First-principles data

## cubic indium monophosphide [No. 216], ruthenium atom occupying an indium lattice site, total magnetic moment 1 μB for q = 0 and 2 μB for q = -1
DFT (r2SCAN) results
remark: one charge would lose its carrier to a band; this method missed its lab check
(1-/0) level relative to the valence band maximum: 1.11 eV
(1-/0) level's depth below the conduction band minimum: -0.08 eV